[HSE06] Co9InSn2 (space group P-3m1, no. 164): N(E) within ~0.4 eV of E_F = 0.305 states/eV per atom, spin polarization ratio near the Fermi energy = -28.32 %, largest local spin magnetic moment μ_spin = 2.132 μ_B
[PBEsol] Ir4Rh4Zn4MgAl3 (space group P-42m) (remark: doubtful): N(E) within ~0.4 eV of E_F = 0.399 states/eV per atom
[vdW-DF-C09] HfScCu2Si2 (space group P21/m, no. 11), +2.4% biaxial strain in the (100) plane: N(E) within ~0.4 eV of E_F = 0.450 states/eV per atom
[r2SCAN] WRuIr2O8 (space group Cmm2, no. 35), +2% uniaxial strain along [100]: N(E) within ~0.4 eV of E_F = 0.439 states/eV per atom
[PBEsol] Ta2MnPt9 (space group P4/mmm, no. 123), on the lattice of Zr2MnPt9: N(E) within ~0.4 eV of E_F = 0.418 states/eV per atom, spin polarization ratio near the Fermi energy = -1.72 %, modulus of rigidity (Hill average) = 110.4 GPa, isotropic Young's modulus in the Voigt–Reuss–Hill (VRH) scheme = 287.2 GPa, elastic constant C11 = 361.6 GPa, elastic constant C12 = 183.9 GPa
[PBEsol+SOC] Ca2CoPt3 (space group C2/m, no. 12): N(E) within ~0.4 eV of E_F = 0.794 states/eV per atom, largest local spin magnetic moment μ_spin = 1.325 μ_B, largest orbital moment magnitude on any atom = 0.045 μ_B
[BEEF-vdW] IrCo2AgAl4 (space group C2/m, no. 12), C2/m order: N(E) within ~0.4 eV of E_F = 0.459 states/eV per atom
[TM] RuPd3Ir2Si3 (space group Amm2, no. 38): N(E) within ~0.4 eV of E_F = 0.667 states/eV per atom
[HSE06] MgAg2TeSe4 (space group Imma, no. 74), +0.5% biaxial strain in the (010) plane: N(E) within ~0.4 eV of E_F = 0.141 states/eV per atom
[LDA] NbWSe2Te2 (space group P3m1), +1% biaxial strain in the (0001) plane (remark: doubtful: the average over energy may be far from the value at the Fermi level itself, and can even change the other way): N(E) within ~0.4 eV of E_F = 0.464 states/eV per atom
[HSE06] RuCo2Ni2Si10 (space group R3m, no. 160): N(E) within ~0.4 eV of E_F = 0.210 states/eV per atom
[LDA] La4BiS7 (space group P-4m2, no. 115), at 1 GPa: N(E) within ~0.4 eV of E_F = 0.216 states/eV per atom
[WC] Ru6Al4SiGe (space group C2/m, no. 12), +1% uniaxial strain along [100], other dimensions held: N(E) within ~0.4 eV of E_F = 0.577 states/eV per atom
[r²SCAN+D3(BJ)] Ba3Al2Se6 (space group I4/mmm): N(E) within ~0.4 eV of E_F = 0.101 states/eV per atom
[rev-vdW-DF2] InBi2Te4 (space group R3m, no. 160), R3m order with 30% unlike pairs: N(E) within ~0.4 eV of E_F = 0.344 states/eV per atom, energy per atom referenced to the R-3m-ordered phase with 40% unlike pairs = 13.46 meV per atom
[AM05] NbCo2Ag (space group Fm-3m): N(E) within ~0.4 eV of E_F = 0.769 states/eV per atom